Computed values

| formula | case | method | remark | ΔBE(Ru 3d5/2) vs. the substrate peak [eV] |
|---|---|---|---|---|
| pristine RuAl(110) | surface Ru atom (bonded to H, 6 Al and 4 Ru; level with the adsorbate-free surface's top heavy atom) beside reacted HCOOH (split into CHO2 (on Al and Ru) and H (on Ru)), adsorbate coverage of 1.00 per nm² | RPBE ΔSCF on r²SCAN+rVV10 geometries | its lab check passed, but had no case like this; other products may be lower | -0.07 |